First-principles data

When a Ga dangling bond (backed by two As and one O) near the interface of Al2O3 on cation-terminated In0.5Ga0.5As(001) (0.5 Å into the In0.5Ga0.5As from interface 1, the upper cation-terminated (001) face of In0.5Ga0.5As against Al2O3, total charge 0, reaction: among the atoms of Ga• + HCl, a step that breaks As-In, In-O, O-Al and Cl-H and forms In-O, In-Cl, Ga-H and Al-O) is calculated with HSE06 (remark: one path at one site in one model; not checked against measurements), the energy change from the isolated neutral dangling bond and gaseous HCl to the final state is -0.28 eV.